When PbFe2Cl6 (C2/c) is calculated with r2SCAN+U+rVV10, the field gradient Vzz (Pb) is -16.7 ×10²¹ V/m², the field gradient's asymmetry (Pb) is 0.40, the field gradient Vzz (Fe) is 16.1 ×10²¹ V/m² and the field gradient's asymmetry (Fe) is 0.30.
We ran r2SCAN+U on FeBa₃SbO₇ (I4mm, No. 107) and found that its mean electron effective mass is 0.75 electron masses.
We ran r2SCAN+rVV10 on Y₅CTe₅ (C2/m, No. 12) and found that its width of hyperbolic range is 0.09 eV and its mean interband ε2 from 800 to 2500 nm is 0.80.
When La3PuO6 (R-3) is calculated with r2SCAN+U, the net magnetic moment is 0.5 μB per atom.
When Nb₂AcRb₃O₈ (P3̄m1, No. 164) is calculated with r2SCAN meta-GGA, the field gradient Vzz (Ac) is -21.1 ×10²¹ V/m², the field gradient's asymmetry (Ac) is 0.00, the field gradient Vzz (Nb) is -4.31 ×10²¹ V/m², the field gradient's asymmetry (Nb) is 0.00, the quadrupole coupling size (Nb) is 33.4 MHz and the highest NQR line (Nb) is 5.56 MHz.
We ran r2SCAN shifted to the HSE06 gap on OsK₂F₆ (P3̄m1, No. 164) and found that its refractive index at long wavelengths is 1.56, its electronic permittivity is 2.43, its refractive index at 589 nm is 1.58, its birefringence at long wavelengths is 0.031, its birefringence at 589 nm is 0.054 and its onset of direct absorption at 1 per μm is 2.33 eV.
We ran r2SCAN meta-GGA on SrOHCl (P6₃mc, No. 186) and found that its field gradient Vzz (Sr) is 7.62 ×10²¹ V/m², its field gradient's asymmetry (Sr) is 0.00, its quadrupole coupling size (Sr) is 56.2 MHz, its highest NQR line (Sr) is 9.37 MHz, its field gradient Vzz (O) is 12.7 ×10²¹ V/m² and its field gradient's asymmetry (O) is 0.00.
We ran r2SCAN+rVV10 on AuAsS (Pca21) and found that its shear modulus is 21.0 GPa, its Young's modulus is 54.9 GPa, its Poisson ratio is 0.30, its density is 7.70 g/cm³, its hydrostatic bulk modulus is 35.3 GPa and its universal anisotropy index is 8.3.
When Ga₄InRh₅ (P4/mmm, No. 123) is calculated with r2SCAN meta-GGA, the resistivity times mean free path along worst axis is 17.7 ×10⁻¹⁶ Ω m².
We ran r2SCAN+U on SrBiMn2O6 (Cm) and found that its magnetisation is 0.70 T and its spin polarisation at Fermi level is 100 %.
We ran r2SCAN meta-GGA on Ir₃Mn (P6₃/mmc, No. 194) and found that its net magnetic moment is 0.0 μB per atom.
We ran r2SCAN+rVV10 on C₄H₁₀Cl₄MoO₂ (Cc, No. 9) and found that its field gradient Vzz (Mo) is -12.0 ×10²¹ V/m², its field gradient's asymmetry (Mo) is 0.45, its quadrupole coupling size (Mo) is 6.37 MHz and its highest NQR line (Mo) is 1.84 MHz.
We ran r2SCAN meta-GGA on PdNiLi₂H₆ (Fm3̄m, No. 225) and found that its reflectance (450 nm) is 74 %, its reflectance (550 nm) is 67 %, its reflectance (633 nm) is 49 % and its reflectance (650 nm) is 48 %.
We ran HSE06 hybrid DFT on BaSrMgSbP (Cmc21) and found that its calculated least direct gap is 1.37 eV, its calculated band gap with spin-orbit coupling is 1.11 eV and its calculated least direct gap with spin-orbit coupling is 1.27 eV.
When Au₆RhSc₂ (C2/m, No. 12) is calculated with r2SCAN meta-GGA, the volume is 17 Å³ per atom.
When Sr2Au4Al3Ge (P-4m2) is calculated with r2SCAN meta-GGA, the colour CIELAB (L*) is 87, the colour CIELAB (a*) is -1, the colour CIELAB (b*) is 6 and the colour CIELAB (C*) is 6.